crystal & space group & system & experiment & method & result \\
\hline
hexagonal Cu₅In & P6̄2m, #189 & (101̄0) surface, film thickness 4.0 Å & - & DFT-HSE06 & theoretical band gap 0.00 eV \\
orthorhombic ZnSe & Pmmn, #59 & (010) surface, film thickness 12.3 Å & ZnSe (cubic, F-43m): electron affinity 4.09 eV & SCAN+rVV10 & electron affinity 3.79 eV \\
monoclinic Cu₄TlIn₃Te₈ & C2, #5 & - & - & DFT-PBEsol & energy of formation -0.19 eV per atom \\
rhombohedral W₂Co₃Ni₃ & R32, #155 & (101̄0) surface, film thickness 3.9 Å & - & r2SCAN+rVV10 & density of states within about 0.2 eV of the Fermi level 0.827 states/eV per atom; spin polarisation near the Fermi level -19.90 %; largest spin moment on one atom 1.846 μB \\
trigonal PdAuIn₂ & P3̄m1, #164 & (101̄0) surface, film thickness 10.9 Å & - & DFT-HSE06 & density of states within about 0.2 eV of the Fermi level 0.403 states/eV per atom \\
orthorhombic NbW₂Mo & Immm, #71 & (010) surface, film thickness 4.5 Å & - & DFT-PBEsol & density of states within about 0.2 eV of the Fermi level 1.232 states/eV per atom \\
MgLaZnIn2 & I-4m2 & neutral Mg vacancy, 25-atom cell & - & DFT-HSE06 & density of states within about 0.4 eV of the Fermi level 0.360 states/eV per atom \\
BeHgS2 & Pmn21 & (010) surface, 7.6 Å film & - & HISS & electron affinity 3.50 eV \\
orthorhombic ZnTa₂O₆ & Imm2, #44 & - & - & DFT-PBEsol & lowest optical phonon at the zone centre (negative if imaginary) 88.36 cm⁻¹ \\
orthorhombic Ti₂NbRh₂Cu₂Al & Pmm2, #25 & - & - & DFT-r2SCAN & lattice constant a 4.224 Å; lattice constant b 4.359 Å; lattice constant c 6.347 Å; density 7.794 g/cm³; mean distance to the nearest neighbour 2.531 Å; mean distance from Ti to its 4 nearest neighbours 2.613 Å \\
TiTaC2 & P2/m & W substituting for Ti (site 2 of 2), 1 in 6 & - & DFT-PBEsol & substitution energy 2.02 eV \\
cubic TiNiZnIn & F4̄3m, #216 & (110) surface, film thickness 4.4 Å & - & DFT-r2SCAN & surface energy 1.22 J/m² \\